DFT results

Ag₈GeS₆ (Pna2₁), on the r2SCAN structure by DD-r²SCANH with spin-orbit coupling => calculated smallest direct band-gap energy Eg,dir 1.68 eV; vs experimental value: band gap = 1.39 eV (single crystal, photocurrent quantum yield spectra)